Calculations on Al on the Ge site in HgCaGeSe3 (P-6, No. 174) (sublattice concentration 1/6) with PBE yield a substitution energy of -1.19 eV.
With r2SCAN, we obtain for a neutral missing Si atom (next to 4 N) in BaSi6N8O (Imm2, No. 44) (32 atoms/cell) (remark: doubtful: two programs disagree under PBEsol) a largest spin moment on one atom of 1.128 μB.
With PBE, we obtain for a MoW3(010) slab (Cmmm, No. 65) (film thickness 9.0 Å) a density of states within about 0.2 eV of the Fermi level of 0.793 states/eV per atom.
Calculations on a FeB-type titanium monosilicide(010) slab (film thickness 5.5 Å) with PBE yield a surface energy of 1.90 J/m2.